First-principles data

r²SCAN gives the Th2MoTc2CoSi4 (001) surface (#72) an electron work function of 2.93 eV.

HSE06 predicts that InWO4F (#15) has a calculated bandgap energy of 5.53 eV.

r2SCAN+rVV10 predicts that La7SbO12 (#148) has a K_0 of 118 GPa.

r2SCAN+rVV10 predicts that Ga2Ge2AsTe (P-3m1) has a ΔE_f of -0.24 eV/atom.

r²SCAN gives Ca3Ga2As2S2 (#194) a ΔE_f of -1.52 eV/atom.

r²SCAN predicts that a (100)-oriented surface of sodium copper sulfide NaCuS2 (#12) has an electron work function of 5.46 eV.

r²SCAN gives BeSiN2 (#122) a calculated bandgap energy of 5.58 eV.

r²SCAN predicts that SrCa2Al2N4 (C2) has a ΔE_f of -1.28 eV/atom.

r²SCAN gives Ba5(BO3)3Br (P63/m) a ρ of 4.74 g/cm3, an energy relative to the most stable decomposition products of 116 meV atom⁻¹ and a cohesive energy of 5.98 eV/atom.

r²SCAN gives the Fe-Co-Al compound Fe3CoAl4 (#123) a ρ of 5.68 g/cm3, an energy relative to the most stable decomposition products of 23 meV atom⁻¹, a cohesive energy of 4.43 eV/atom and a DOS at the Fermi level of 0.24 per eV per atom.

PET-MAD corrected by r2SCAN, by classical dynamics gives Bi8Ge3O18 (Cc) (element: O, temperature: 1200, vacancies: 2) a log₁₀ of the oxygen self-diffusion coefficient (or its upper limit) from molecular dynamics with a DFT-corrected interatomic potential at 1200 K with 2% of O sites vacant of -5.95 cm²/s and a base-10 logarithm of the partial ionic conductivity of oxygen at 1200 K with 2% of O sites unoccupied (value or upper bound) of -0.51 log₁₀ of S/cm.

HSE06 gives the sodium strontium antimonide NaSrSb (#216) a calculated bandgap energy of 2.22 eV.

r²SCAN predicts that the vanadium cadmium carbide V2CdC (#164) has an atomic volume of 13.4 A^3/atom.

RPBE gives the (100) surface of Sm2Sc2SnSiO (C2/m) a RPBE adsorption energy of N of -0.96 eV.

HSE06 predicts that the sodium gallium vanadium nitride Na4GaVN4 (#23) has a calculated minimum direct band gap of 3.06 eV.

r²SCAN gives the MgBeSi2N4 (210) surface (#7) a specific surface energy of 2.25 J/m².

r²SCAN gives the La-Gd compound LaGd (#194) a max. atomic moment of 7.72 μ_B, a saturation magnetic polarisation J_s of 0.00 T, a magnitude of the spin polarisation of the Fermi-level density of states of 0.00 % and a FM stabilisation energy against the most favourable competing order of -122 meV per magnetic atom.

r²SCAN predicts that a (211)-oriented surface of barium lead tungsten oxide BaPb9W10O40 (#82) has a specific surface energy of 0.36 J/m².

HSE06 gives the thallium yttrium tungsten oxide TlYW2O8 (#82) a calculated bandgap energy of 2.89 eV.

r2SCAN+rVV10 gives ordered Cd0.5Zn0.5S (#122) a K_0 of 72 GPa.

r²SCAN predicts that the bismuth gallium oxide Bi5Ga2O12 (#12) (remark: the magnetic order is undecided) has a max. atomic moment of 0.09 μ_B, a saturation magnetic polarisation J_s of 0.04 T, a magnitude of the spin polarisation of the Fermi-level density of states of 70 % and a FM stabilisation energy against the most favourable competing order of 1 meV per magnetic atom.

PBEsol gives the Th-Co-In compound Th2Co2In (#127) a ΔE_f of -0.38 eV/atom.

r²SCAN gives Na2LiTi3As3 (P63/mcm) a ΔE_f of -0.46 eV/atom.

r2SCAN+rVV10 gives the cadmium rhodium sulfide CdRh2S4 (#227) a net magnetic moment μ of 0.00 μB/atom.